Calculated properties

According to DFT-r2SCAN, a Zn atom (bonded to 4 O; 3.21 Å from the defect) at an O vacancy (charge +2; the missing O was bonded to 1 In, 1 Ga and 2 Zn; nearest metals Ga at 2.4 Å, In at 2.5 Å, Zn at 2.5 Å, Zn at 2.8 Å and Ga at 3.2 Å) in low-density a-InGaZnO4 model with ρ = 5.53 g·cm⁻³ (remark: such values missed their lab check; a learned potential made the glass) has a ⁶⁷Zn quadrupole coupling constant (C_Q) of 37.7 MHz and an EFG tensor asymmetry of 0.13.